{"formula": "MgZr2Mo", "sg": "P4/mmm", "case": "(110) surface, 7.2 Å film", "xc": "HSE06", "N(E) within ~0.2 eV of EF [states/eV per atom]": 0.892}
{"formula": "Ga3BN2P2", "sg": "P3m1", "xc": "HSE06", "N(E) within ~0.2 eV of EF [states/eV per atom]": 0.035}
{"formula": "SrMnRhGe2", "sg": "I-4m2", "case": "(100) slab, 4.1 Å film", "xc": "r²SCAN", "N(E) within ~0.2 eV of EF [states/eV per atom]": 0.634, "spin polarization P close to the Fermi level [%]": 1.01, "maximum local spin moment [Bohr magnetons]": 3.925}
{"formula": "LiRuO3", "sg": "R3c", "case": "(11-20) slab, 5.0 Å film", "xc": "PBEsol", "N(E) within ~0.2 eV of EF [states/eV per atom]": 0.575}
{"formula": "Zr2ZnIn", "sg": "P4/mmm", "case": "(110) slab, 8.6 Å film", "xc": "r²SCAN", "N(E) within ~0.2 eV of EF [states/eV per atom]": 0.942}
{"formula": "magnesium germanide", "sg": "P-62m", "case": "(10-10) slab, 12.3 Å film", "xc": "MS-B86bl", "N(E) within ~0.2 eV of EF [states/eV per atom]": 0.243}
{"formula": "NbMnCoGa", "sg": "F-43m", "case": "(110) surface, 8.3 Å film", "xc": "LDA", "N(E) within ~0.2 eV of EF [states/eV per atom]": 0.889, "spin polarization P close to the Fermi level [%]": -24.77, "maximum local spin moment [Bohr magnetons]": 3.093}
{"formula": "PtGaSi", "sg": "P4/nmm", "xc": "r2SCAN+rVV10", "N(E) within ~0.2 eV of EF [states/eV per atom]": 0.349}
{"formula": "Ti2Co", "sg": "I4/mmm", "case": "(100) slab, 11.8 Å film", "xc": "PBEsol+SOC", "N(E) within ~0.2 eV of EF [states/eV per atom]": 1.169, "maximum local spin moment [Bohr magnetons]": 0.543, "maximum absolute site-resolved orbital moment m_orb [Bohr magnetons]": 0.041}
{"formula": "CuSn4", "sg": "P4/nbm", "case": "(100) slab, 6.3 Å film", "xc": "r²SCAN", "remark": "doubtful", "N(E) within ~0.2 eV of EF [states/eV per atom]": 0.343}
{"formula": "Pd2AuBi", "case": "(110) film, about 9 Å thick", "xc": "LDA", "remark": "doubtful", "N(E) within ~0.2 eV of EF [states/eV per atom]": 0.453}
{"formula": "MoCoNi2", "sg": "I4/mmm", "xc": "r²SCAN", "N(E) within ~0.2 eV of EF [states/eV per atom]": 0.988, "Fermi-surface average of vF [10⁵ m/s]": 2.488}